Compound, Space group, Theory, Mean electron effective mass [electron masses]
K2(N3)I, P4/mbm, DFT (r2SCAN), 0.77